DFT results

Calculations on BiCK₂O₇P in P2₁/m, No. 11 (uniaxial [100] strain of +4.5%, laterally clamped) with PBEsol yield an elastic strain energy of 4.073 meV/atom and an applied uniaxial stress (σ > 0 for tension) of 2.011 GPa.
Calculations on Au₅Ba in P6/mmm, No. 191 with r2SCAN (remark: doubtful) yield a lattice constant c of 4.543 Å. As measured, Au5Ba (P6/mmm) has a = 5.69, c = 4.54 Å (CaZn5 type).
Calculations on Cd₂HfO₆Sn in R3, No. 146 with PBE yield an atomic volume of 13 Å3/atom.
Calculations on Ag₅Cl₄F in I4/mmm, No. 139 ((100) biaxial strain, ε = +2%) with GFN1-xTB (tight binding) yield an elastic strain energy of 3.685 meV/atom and a mean in-plane stress (negative in compression) of 1.322 GPa.